Calculated properties

| compound | method | remark | result | experiment |
|---|---|---|---|---|
| F-43m InP(110) on I-42d CuGaTe2(110) | r²SCAN+rVV10 | this method missed its lab check | conduction band offset (InP relative to CuGaTe2) -0.43 eV | - |
| P6_3mc InN(11-20) with a Fm-3m MgO(100) overlayer | r²SCAN+rVV10 | this method missed its lab check | conduction band offset (MgO relative to InN) 5.20 eV | the interface of MgO with InN: conduction band offset = 5.54 eV (in size, MgO(111) on InN, photoemission) |
| F-43m ZnSe(100) with a F-43m AlAs(100) overlayer, coincidence cell 2 | r²SCAN+rVV10 | this method missed its lab check | conduction band offset (AlAs relative to ZnSe) -0.07 eV | - |
| F-43m InP(100) on F-43m CdSe(100), fit 4 | r²SCAN+rVV10 with HSE06 band edges | this method missed its lab check | conduction band offset (InP relative to CdSe) 0.06 eV | - |
| I-42d CuGaSe2(110) with a F-43m GaP(110) overlayer | r²SCAN+rVV10 | this method missed its lab check | conduction band offset (GaP relative to CuGaSe2) 0.70 eV | - |
| I-42d CuGaSe2(110) with a F-43m BeTe(110) overlayer | HSE06 | this method missed its lab check | conduction band offset (BeTe relative to CuGaSe2) 1.31 eV | - |
| P63mc GaN(11-20) on R-3m Bi2Te3(0001) | HSE06 | this method missed its lab check | conduction band offset (GaN relative to Bi2Te3) 2.53 eV | - |
| F-43m CdSe(110) with a F-43m GaSb(110) overlayer | HSE06 | this method missed its lab check | conduction band offset (GaSb relative to CdSe) 0.74 eV | - |